Calculated properties

We ran HSE06 on Ga₂CuNiPd₄ in P4/mmm and found that its mean atomic volume is 13.7 Å3/atom.
We ran HSE06 on LaCuGe in P-6m2 (+0.75% biaxial strain in the (0001) plane) and found that its mean atomic volume is 22.4 Å3/atom.